Simulation summary

Q: What does GGA-PBE give for a Cl<sub>S</sub> center in Cd1 S1 [I-4m2, #119] (-0.5% biaxial strain in the (001) plane, 1/16 doping)?
A: The substitution energy is 0.30 eV.

Task: estimate the PET-OMat-S (machine-learned potential) result for the (010) surface of HfZrSi2 [P21/c] (13.8 Å film).
Answer: E<sub>surf</sub> 2.23 J m-2

Task: estimate the PBE+D3 result for a sheet of ordered Sb<sub>2</sub>Te<sub>2.5</sub>Se<sub>0.5</sub> (remark: doubtful).
Answer: VBM depth below vacuum 5.00 eV

Task: estimate the LDA+U result for 3R-CuInO<sub>2</sub>(11-20) (thickness t = 10.1 Å).
Answer: VBM depth below vacuum 5.23 eV